compound; space group; method; result
AlNaAsH; P6₃mc; PBEsol; "Hill shear modulus 25.21 GPa; Young's modulus E in the Hill approximation 61.67 GPa; elastic tensor component C11 98.50 GPa; elastic tensor component C12 30.39 GPa; elastic tensor component C13 17.26 GPa"
BaAsSi; P-6m2; PET-OMat-S (machine-learned potential); "Hill shear modulus 14.41 GPa; Young's modulus E in the Hill approximation 38.75 GPa; elastic tensor component C11 55.66 GPa; elastic tensor component C12 45.10 GPa; elastic tensor component C13 26.00 GPa; elastic tensor component C33 69.30 GPa"
In2Al2AsBi3; P3m1; PBEsol; "Hill shear modulus 19.51 GPa; Young's modulus E in the Hill approximation 50.88 GPa; elastic tensor component C11 70.82 GPa; elastic tensor component C12 33.39 GPa; elastic tensor component C13 23.55 GPa; elastic tensor component C33 87.39 GPa"
CuCsSe; Cmcm; PBEsol; "Hill shear modulus 6.26 GPa; Young's modulus E in the Hill approximation 16.62 GPa; νH 0.328; speed of sound (longitudinal, polycrystalline) 2.379 km s⁻¹; isotropic aggregate VS 1.203 km s⁻¹"